PBEsol+DMFT gives a Ni-on-Co substitution (NiCo) in MgZrIrCo in F4̄3m (1 out of 8) a largest paramagnetic-state d-shell local moment at long times of 0.389 Bohr magnetons and a largest instantaneous d-shell moment m_inst of 1.458 Bohr magnetons.
PBEsol+DMFT gives a Sn-on-Al substitution (SnAl) in Ti₂AgAl₃ in R3̄m (1 out of 12) a largest paramagnetic-state d-shell local moment at long times of 0.418 Bohr magnetons and a largest instantaneous d-shell moment m_inst of 1.710 Bohr magnetons.
PBEsol+DMFT predicts that a Cl-on-F substitution (ClF) in rutile NiF₂ (1 out of 16) has a largest paramagnetic-state d-shell local moment at long times of 1.941 Bohr magnetons and a largest instantaneous d-shell moment m_inst of 1.956 Bohr magnetons.
PBEsol+DMFT gives an I-on-Se substitution (ISe) (next to 2 Mn) in CsGdMnSe₃ in Cmcm (1 out of 18) (remark: not the ground state) a largest paramagnetic-state d-shell local moment at long times of 4.684 Bohr magnetons and a largest instantaneous d-shell moment m_inst of 4.720 Bohr magnetons.
PBEsol+DMFT predicts that NiCo2Ge2 in P-6m2 (remark: not the ground state) has a largest paramagnetic-state d-shell local moment at long times of 0.462 Bohr magnetons, a largest instantaneous d-shell moment m_inst of 1.481 Bohr magnetons and a quasiparticle mass renormalisation of 1.764.
PBEsol+DMFT predicts that VRuMo₂O₁₀ in P4 has a largest paramagnetic-state d-shell local moment at long times of 0.840 Bohr magnetons and a largest instantaneous d-shell moment m_inst of 1.587 Bohr magnetons.
PBEsol+DMFT predicts that MnPt3O6 in Cmmm (remark: not the ground state) has a largest paramagnetic-state d-shell local moment at long times of 4.855 Bohr magnetons and a largest instantaneous d-shell moment m_inst of 4.870 Bohr magnetons.
PBEsol+DMFT predicts that a (010) surface slab of Pt₅Ni (t ≈ 12 Å, outermost Pt atoms replaced with Pd) has a largest paramagnetic-state d-shell local moment at long times of 0.543 Bohr magnetons, a largest instantaneous d-shell moment m_inst of 1.049 Bohr magnetons and a quasiparticle mass renormalisation of 1.494.
PBEsol+DMFT predicts that K₄Hf₃TiS₈ in R3̄m has a largest paramagnetic-state d-shell local moment at long times of 1.201 Bohr magnetons, a largest instantaneous d-shell moment m_inst of 1.837 Bohr magnetons and a quasiparticle mass renormalisation of 1.740.
PBEsol+DMFT predicts that Nb₃Co₈Al in P3m1 has a largest paramagnetic-state d-shell local moment at long times of 0.297 Bohr magnetons and a largest instantaneous d-shell moment m_inst of 1.751 Bohr magnetons.
PBEsol+DMFT predicts that Nb₃VS₈ in Imm2 has a largest paramagnetic-state d-shell local moment at long times of 0.782 Bohr magnetons, a largest instantaneous d-shell moment m_inst of 1.906 Bohr magnetons and a quasiparticle mass renormalisation of 1.402.
PBEsol+DMFT predicts that the (0001) surface plane of CrIr₃ in P6₃/mmc (6.4 Å thick layer) has a largest paramagnetic-state d-shell local moment at long times of 1.417 Bohr magnetons, a largest instantaneous d-shell moment m_inst of 2.633 Bohr magnetons and a quasiparticle mass renormalisation of 1.444.
PBEsol+DMFT gives the (101̄1) surface plane of NiAl₆ in R3̄ (13.8 Å thick layer) a largest paramagnetic-state d-shell local moment at long times of 0.052 Bohr magnetons, a largest instantaneous d-shell moment m_inst of 0.993 Bohr magnetons and a quasiparticle mass renormalisation of 1.063.
PBEsol+DMFT predicts that a neutral Ti vacancy defect (VTi) in TiMnAl₂ in P4/mmm (32-atom host supercell) has a largest paramagnetic-state d-shell local moment at long times of 2.788 Bohr magnetons and a largest instantaneous d-shell moment m_inst of 3.115 Bohr magnetons.
PBEsol+DMFT predicts that a W-on-Ga substitution (WGa) in L21 FeCo₂Ga (1 out of 8) has a largest paramagnetic-state d-shell local moment at long times of 2.612 Bohr magnetons and a largest instantaneous d-shell moment m_inst of 2.800 Bohr magnetons.
PBEsol+DMFT predicts that a Ge-on-vanadium substitution (Ge_V) in B2 VRu (with 6.25% germanium) has a largest paramagnetic-state d-shell local moment at long times of 0.475 Bohr magnetons and a largest instantaneous d-shell moment m_inst of 1.897 Bohr magnetons.